Calculations on a single gas-phase pair of neutral N and Ar atoms (lowest-energy spin-unrestricted solution found) with scalar-relativistic Hartree-Fock (remark: unlike r2SCAN's) yield a difference between the numbers of majority- and minority-spin electrons at 1.8 Å of 3.
Calculations on the gas-phase reaction AlF3 + H2O → AlF2(OH) + HF with transition-state theory on CCSD(T)//PBE0-D3(BJ) (remark: not checked against measurements; the saddle lies below the separated products; the barrier from the reactants' complex may be much higher) yield a log10 of the rate per molecule in s⁻¹ at a co-reactant partial pressure of 100 Pa and 200 °C of 1.7, a log10 of the rate per molecule in s⁻¹ at a co-reactant partial pressure of 100 Pa and 300 °C of 2.0 and a log10 of the rate per molecule in s⁻¹ at a co-reactant partial pressure of 100 Pa and 400 °C of 2.3.